First-principles data

crystal & symmetry & theory & result \\
\hline
Mg-Ir-Ga compound MgIr2Ga & Fm-3m, No. 225 & MS-B86bl & E_form -0.41 eV atom⁻¹ \\
Cd3Mg2S4Se & R3m, No. 160 & DFT (PBEsol) & compression modulus 57 GPa \\
Ra2ZnWO6 & Fm-3m & DFT-LDA & volume 13.3 Å³ per atom \\
Hg5SSe3Te & R3m, No. 160 & DFT (PBEsol) & E_form -0.18 eV atom⁻¹ \\
lithium rhodium oxide LiRhO2 & R3m, No. 160 & DFT (PBEsol) & lowest zone-center optical phonon frequency (negative if imaginary) 91.48 cm-1 \\
zinc gallium selenide ZnGa2Se4 & P-42m, No. 111 & HSE06 hybrid DFT & E_form -0.77 eV atom⁻¹ \\
SrCd2Al3 & P6/mmm & optB88-vdW & mean density of states in a window of roughly ±0.2 eV centred on EF 0.434 states/eV per atom \\
cesium potassium lithium chloride CsK2LiCl4 & Cmmm, No. 65 & HISS+SOC & compression modulus 19 GPa \\